## Hf3Li2Te7 (R3, #146)
r2SCAN results
formation energy: -1.01 eV per atom

## GaNi12B5 (Immm, #71)
r2SCAN results
formation energy: -0.27 eV per atom

## Hf2ZrO6 (P42/nmc)
HSE06 results
formation energy: -3.58 eV per atom

## InAuMn2Te2O12 (P-1, #2)
r2SCAN+U results
formation energy: -1.36 eV per atom